When FeNiO6Sr2 (P4/mmm, No. 123) (+1.12% shear strain between [001] and [100]) is calculated with MACE-MPA-0 (machine-learned potential), the E_strained − E_unstrained is 0.369 meV atom⁻¹ and the shearing stress is 0.881 GPa. When AgLiNb2O6 (R3, No. 146) (+3.6% biaxial strain in the (0001) plane, other dimensions held) is calculated with DFT-PBE, the E_strained − E_unstrained is 27.26 meV atom⁻¹ and the average of the two in-plane principal stresses (tension taken as positive) is 9.089 GPa. We ran DFT-PBEsol on BaMoP2O8 (C2/m) (+1.6% biaxial strain in the (001) plane) and found that its E_strained − E_unstrained is 2.493 meV atom⁻¹ and its average of the two in-plane principal stresses (tension taken as positive) is 2.086 GPa. When Ge3Si (Cm, No. 8) (+6.75% shear strain between [001] and [010]) is calculated with MACE-MPA-0 (machine-learned potential), the E_strained − E_unstrained is 17.68 meV atom⁻¹ and the shearing stress is 3.699 GPa.